{"formula": "AbA BcB CaC van der Waals homostructure of 3 MoS₂ layers", "case": "sites lettered from the bottom, anions in capitals, in an applied vertical field D/ε0, positive upward, atoms held fixed, steps are vacuum above minus below, without the applied field's own drop", "xc": "rev-vdW-DF2", "remark": "not checked against measurements", "electrostatic potential jump at a displacement field of 2 V/nm [mV]": 3009.1}
{"formula": "few-layer H-MoTe₂ (3 layers, AbA CaC AbA stacking order)", "case": "sites lettered from the bottom, anions in capitals, in an applied vertical field D/ε0, positive upward, atoms held fixed, steps are vacuum above minus below, without the applied field's own drop", "xc": "r2SCAN+rVV10", "remark": "not checked against measurements", "electrostatic potential jump at a displacement field of 2 V/nm [mV]": 3776.7}